{"compound": "Ta₂MoSi", "space_group": "P4₂/mmc, #131", "method": "GGA-PBEsol", "single-crystal elastic constant C33 [GPa]": 453.6, "single-crystal elastic constant C44 [GPa]": 109.4, "polycrystalline Poisson's ratio ν (Hill average)": 0.271, "longitudinal wave speed c_L in a polycrystal [km/s]": 5.549, "polycrystalline transverse sound velocity [km/s]": 3.112, "elastic Debye temperature θ_D [K]": 412.6}
{"compound": "Hf₂TiInC", "space_group": "P4/mmm, #123", "method": "GGA-PBEsol", "single-crystal elastic constant C33 [GPa]": 285.9, "single-crystal elastic constant C44 [GPa]": 82.73, "free-carrier plasma energy averaged over all directions [eV]": 3.158, "bare in-plane plasma frequency ω_p,ab [eV]": 3.358, "intraband plasma energy for polarisation parallel to the c axis [eV]": 2.716, "direction-averaged ρλ [10⁻¹⁶ Ω m²]": 15.84}
{"compound": "MgLaCu₂P₂", "space_group": "P3̄m1, #164", "method": "HSE", "single-crystal elastic constant C33 [GPa]": 100.5, "single-crystal elastic constant C44 [GPa]": 28.08, "polycrystalline Poisson's ratio ν (Hill average)": 0.309, "longitudinal wave speed c_L in a polycrystal [km/s]": 5.032, "polycrystalline transverse sound velocity [km/s]": 2.643, "elastic Debye temperature θ_D [K]": 338.8}
{"compound": "In₄P₃Sb", "space_group": "I4̄2m, #121", "method": "GGA-PBEsol", "single-crystal elastic constant C33 [GPa]": 83.83, "single-crystal elastic constant C44 [GPa]": 37.69, "polycrystalline Poisson's ratio ν (Hill average)": 0.293, "empirical-model Hv [GPa]": 4.308, "longitudinal wave speed c_L in a polycrystal [km/s]": 4.371, "polycrystalline transverse sound velocity [km/s]": 2.366}
{"compound": "KNbTe₂", "space_group": "P6̄m2, #187", "method": "GGA-PBEsol", "single-crystal elastic constant C33 [GPa]": 87.63, "single-crystal elastic constant C44 [GPa]": 24.71, "polycrystalline Poisson's ratio ν (Hill average)": 0.261, "longitudinal wave speed c_L in a polycrystal [km/s]": 3.772, "polycrystalline transverse sound velocity [km/s]": 2.146, "elastic Debye temperature θ_D [K]": 235.8}
{"compound": "PtCu6Zn", "space_group": "P4/mmm", "method": "GGA-PBEsol", "single-crystal elastic constant C33 [GPa]": 219.1, "single-crystal elastic constant C44 [GPa]": 89.88, "polycrystalline Poisson's ratio ν (Hill average)": 0.345, "longitudinal wave speed c_L in a polycrystal [km/s]": 4.809, "polycrystalline transverse sound velocity [km/s]": 2.337, "elastic Debye temperature θ_D [K]": 340.8}
{"compound": "Zr₂N₂O", "space_group": "I4/mmm, #139", "method": "GGA-PBEsol", "single-crystal elastic constant C33 [GPa]": 273.2, "single-crystal elastic constant C44 [GPa]": 17.62, "polycrystalline Poisson's ratio ν (Hill average)": 0.385, "longitudinal wave speed c_L in a polycrystal [km/s]": 6.965, "polycrystalline transverse sound velocity [km/s]": 3.008, "elastic Debye temperature θ_D [K]": 389.5}
{"compound": "NbPdGa", "space_group": "P63/mmc", "method": "GGA-PBEsol", "single-crystal elastic constant C33 [GPa]": 267.6, "single-crystal elastic constant C44 [GPa]": 49.41, "free-carrier plasma energy averaged over all directions [eV]": 5.130, "bare in-plane plasma frequency ω_p,ab [eV]": 3.509, "intraband plasma energy for polarisation parallel to the c axis [eV]": 7.370, "direction-averaged ρλ [10⁻¹⁶ Ω m²]": 9.838}